First-principles data

When C4H13GaN2 (P-1, #2) is calculated with r2SCAN+rVV10, the hole mass (at 12° from [101]) is 2.0 m_e and the hole mass (along [10−1]) is 6.8 m_e.